Simulation summary

Task: estimate the r2SCAN meta-GGA result for a (10-10)-oriented ordered Ge0.25Si0.75O2 surface (space group #154).
Answer: valence band maximum below the vacuum level 8.05 eV

Q: What does r2SCAN meta-GGA give for a (0001)-oriented Ba2Th3Sn3C surface (space group #193)?
A: The valence band maximum below the vacuum level is 2.53 eV.

Q: What does r2SCAN meta-GGA give for a (001)-oriented Sr2HfSi8O20 surface (space group #97)?
A: The valence band maximum below the vacuum level is 2.97 eV.

Task: estimate the r2SCAN meta-GGA result for a (121)-oriented PrScS3 surface (space group #62) (remark: 4f levels left out).
Answer: valence band maximum below the vacuum level 6.20 eV

Task: estimate the r2SCAN meta-GGA result for a (0001)-oriented SrPoO3 surface (space group #148).
Answer: valence band maximum below the vacuum level 3.35 eV

Q: What does r2SCAN meta-GGA give for the (100) surface of ZnO (zinc oxide) (space group #136)?
A: The valence band maximum below the vacuum level is 5.77 eV.
Experiment gives ZnO (P63mc) an ionisation energy of 8 eV (approximate).

Task: estimate the r²SCAN+rVV10 result for a (110)-oriented MgInGaS4 surface (space group #91).
Answer: valence band maximum below the vacuum level 6.25 eV

Q: What does r²SCAN+U+rVV10 give for a (100)-oriented Sr3CuO2(O2)2 surface (space group #14)?
A: The valence band maximum below the vacuum level is 4.50 eV.

Q: What does r²SCAN+rVV10 give for a (100)-oriented K2HgCdF6 surface (space group #14)?
A: The valence band maximum below the vacuum level is 7.07 eV.

Q: What does r2SCAN meta-GGA give for a (201)-oriented MgAs2O4 surface (space group #135)?
A: The valence band maximum below the vacuum level is 6.02 eV.

Task: estimate the r²SCAN+U result for the (10-10) surface of MoO3 (molybdenum(VI) oxide) (space group #159).
Answer: valence band maximum below the vacuum level 8.72 eV
When MoO3 (Pnma) is measured, the ionisation energy is 9.5 eV.

Q: What does r²SCAN+rVV10 give for the (100) surface of Li2SrGeTe4 (space group I-42m)?
A: The valence band maximum below the vacuum level is 5.87 eV.